DFT results

Within r2SCAN, Y₅Ag₃ intermetallic (P4/mmm) is found to have an average net Bader charge per Y atom of 1.12 e and an average net Bader charge per Ag atom of -1.73 e.
Within r2SCAN, Ca8Au2Sn (C2/m) is found to have an average net Bader charge per Ca atom of 1.19 e, an average net Bader charge per Au atom of -3.32 e and an average net Bader charge per Sn atom of -2.85 e.
Within r2SCAN, Li2Mg2NiPtIn2 (P-4m2) is found to have an average net Bader charge per Li atom of 0.84 e, an average net Bader charge per Mg atom of 1.53 e, an average net Bader charge per Ni atom of -1.46 e, an average net Bader charge per Pt atom of -2.38 e and an average net Bader charge per In atom of -0.45 e.
SrSeBr (Cmce) was studied in r2SCAN+rVV10, where its average net Bader charge per Sr atom equals 1.55 e, its average net Bader charge per Se atom equals -0.75 e and its average net Bader charge per Br atom equals -0.80 e.
MgInSn₂ intermetallic (P4/mmm) was studied in r2SCAN, where its average net Bader charge per Mg atom equals 1.48 e, its average net Bader charge per In atom equals 0.18 e and its average net Bader charge per Sn atom equals -0.83 e.
Within r2SCAN, ZrNiP (zirconium nickel phosphide) (P6₃/mmc) is found to have an average net Bader charge per Zr atom of 1.74 e, an average net Bader charge per Ni atom of -0.58 e and an average net Bader charge per P atom of -1.16 e.
Zr₄NiZn₃ intermetallic (P4/mmm) was studied in r2SCAN, where its average net Bader charge per Zr atom equals 1.16 e, its average net Bader charge per Ni atom equals -1.37 e and its average net Bader charge per Zn atom equals -1.09 e.
MoNi₁₂Sn₃ intermetallic (P4/mmm) was studied in r2SCAN, where its average net Bader charge per Mo atom equals 0.77 e, its average net Bader charge per Ni atom equals -0.20 e and its average net Bader charge per Sn atom equals 0.54 e.
A-site-ordered perovskite CeCu₃Fe₄O₁₂ was studied in r2SCAN+U, where its average net Bader charge per Ce atom equals 2.36 e, its average net Bader charge per Cu atom equals 1.26 e, its average net Bader charge per Fe atom equals 1.92 e and its average net Bader charge per O atom equals -1.15 e.
Li₂Ba₂CeS₅ (lithium barium cerium sulfide) (C2/m) was studied in r2SCAN, where its average net Bader charge per Li atom equals 0.88 e, its average net Bader charge per Ba atom equals 1.50 e, its average net Bader charge per Ce atom equals 1.95 e and its average net Bader charge per S atom equals -1.34 e.
TaPd₄Cu₃ intermetallic (I4/mmm) was studied in r2SCAN, where its average net Bader charge per Ta atom equals 1.61 e, its average net Bader charge per Pd atom equals -0.48 e and its average net Bader charge per Cu atom equals 0.10 e.
Within r2SCAN+rVV10, Cs₃AsCl₆ (P2₁/c) is found to have an average net Bader charge per Cs atom of 0.87 e, an average net Bader charge per As atom of 1.38 e and an average net Bader charge per Cl atom of -0.67 e.
Within r2SCAN, cubic double perovskite Ba₂ScTaO₆ is found to have an average net Bader charge per Ba atom of 1.58 e, an average net Bader charge per Sc atom of 2.11 e, an average net Bader charge per Ta atom of 2.98 e and an average net Bader charge per O atom of -1.37 e.
Rb₃Cd₂Cl₄F₃ (Imm2) was studied in r2SCAN+rVV10, where its average net Bader charge per Rb atom equals 0.87 e, its average net Bader charge per Cd atom equals 1.37 e, its average net Bader charge per Cl atom equals -0.74 e and its average net Bader charge per F atom equals -0.80 e.
Within r2SCAN, SrMgPdSn₂ intermetallic (P4/nmm) is found to have an average net Bader charge per Sr atom of 1.41 e, an average net Bader charge per Mg atom of 1.42 e, an average net Bader charge per Pd atom of -0.97 e and an average net Bader charge per Sn atom of -0.93 e.
Mg2In2Ga15 (R-3m) was studied in r2SCAN, where its average net Bader charge per Mg atom equals 1.56 e, its average net Bader charge per In atom equals 0.24 e and its average net Bader charge per Ga atom equals -0.24 e.
Zr₂Pd₂AlSb (zirconium palladium aluminum antimonide) (I4̄2d) was studied in r2SCAN, where its average net Bader charge per Zr atom equals 1.66 e, its average net Bader charge per Pd atom equals -1.97 e, its average net Bader charge per Al atom equals 1.12 e and its average net Bader charge per Sb atom equals -0.48 e.
Within r2SCAN, La₃ZnSn₂ intermetallic (Pnma) is found to have an average net Bader charge per La atom of 1.29 e, an average net Bader charge per Zn atom of -0.69 e and an average net Bader charge per Sn atom of -1.59 e.
Ti₂V₂Mo₅ intermetallic (P1) was studied in r2SCAN, where its average net Bader charge per Ti atom equals 1.10 e, its average net Bader charge per V atom equals 0.48 e and its average net Bader charge per Mo atom equals -0.63 e.
Ba2BiPaS6 (C2/m) was studied in r2SCAN+rVV10, where its average net Bader charge per Ba atom equals 1.54 e, its average net Bader charge per Bi atom equals 1.45 e, its average net Bader charge per Pa atom equals 2.32 e and its average net Bader charge per S atom equals -1.14 e.
TiW₂Se₂S₄ (P3m1) was studied in r2SCAN+rVV10, where its average net Bader charge per Ti atom equals 1.58 e, its average net Bader charge per W atom equals 1.49 e, its average net Bader charge per Se atom equals -0.79 e and its average net Bader charge per S atom equals -0.74 e.
Within r2SCAN, RuTeSe (P2₁/c) is found to have an average net Bader charge per Ru atom of 0.17 e, an average net Bader charge per Te atom of 0.19 e and an average net Bader charge per Se atom of -0.36 e.
Within r2SCAN, RbPtWO₆ (rubidium platinum tungsten oxide) (Imma) is found to have an average net Bader charge per Rb atom of 0.92 e, an average net Bader charge per Pt atom of 1.94 e, an average net Bader charge per W atom of 3.17 e and an average net Bader charge per O atom of -1.00 e.
Within r2SCAN+U, CrO(PO₄) (P1̄) is found to have an average net Bader charge per Cr atom of 2.22 e, an average net Bader charge per P atom of 3.90 e and an average net Bader charge per O atom of -1.22 e.